Calculated properties

compound	space group	case	method	remark	result
Zr4GeP2	P21/m	Zr_Ge^{×}, 28-atom supercell, referenced to the pure elements	MS-PBEl	doubtful: it includes the strain energy of another functional's geometry	formation energy 3.62 eV
TiAl2	Cmmm	-	HSE12s	-	density of states within about 0.4 eV of the Fermi level 0.349 states/eV per atom
ScV2B6	P6/mmm	-	SevenNet-l3i5 (machine-learned potential)	-	shear modulus (Hill average) 157.7 GPa; Young's modulus (Hill average) 392.6 GPa; elastic constant C11 531.2 GPa; elastic constant C12 173.2 GPa; elastic constant C13 135.2 GPa; elastic constant C33 389.9 GPa
Zr5CuSb3	P63/mcm	-	BEEF-vdW	-	density of states within about 0.4 eV of the Fermi level 0.625 states/eV per atom
LuBiO3(11-20) surface	R3c	5.9 Å thick	HSE06 hybrid DFT	-	theoretical smallest direct gap 4.297 eV
1T-ZrTe2	P-3m1	Mg substituting for Zr, 1 in 9	LDA (VWN)	doubtful	density of states within about 0.4 eV of the Fermi level 0.334 states/eV per atom
CoMoP2(10-10) surface	P63/mmc	14.2 Å thick	N12	doubtful: it includes the strain energy of another functional's geometry	surface energy 2.20 J/m2
Sc5CuSe8	F-43m	-	PET-MAD-S 1.6 (machine-learned potential)	-	shear modulus (Hill average) 21.86 GPa; Young's modulus (Hill average) 58.79 GPa; elastic constant C11 82.82 GPa; elastic constant C12 53.34 GPa; elastic constant C44 28.46 GPa; highest zone-centre vibration of the computed cell 290.7 cm⁻¹